With r2SCAN meta-GGA, we obtain for CsCuSc2S4 (Cmcm, No. 63) a hull distance of 66 meV/atom, a cohesive energy of the solid of 4.76 eV atom⁻¹ and a crystal density of 3.94 g cm⁻³.

Calculations on K3ReTeO8 (R3m, No. 160) with r2SCAN meta-GGA yield an electron occupation of the 5p subshell per tellurium atom of 1.4, a DOS-weighted average of E − E_VBM over occupied Te 5p states of -3.54 eV, an electron occupation of the 2p subshell per oxygen atom of 4.9 and a DOS-weighted average of E − E_VBM over occupied O 2p states of -2.07 eV.

Calculations on CsMgMoF6 (Imma, No. 74) with r²SCAN+U yield a hole effective mass along b of 1.6 m_0, a c-axis hole mass m_h,c of 35 m_0 and an effective mass of holes in the a direction of 48 m_0.

With r²SCAN+rVV10, we obtain for CsPuSeS (R3m, No. 160) a m_h* (ab plane) of 0.47 m_0.